Simulation summary

* WNbCN (P3m1, #156), +1.5% biaxial strain in the (0001) plane: MACE-MPA-0 (machine-learned potential) strain energy per atom 6.966 meV per atom, average in-plane stress (tensile positive) 6.661 GPa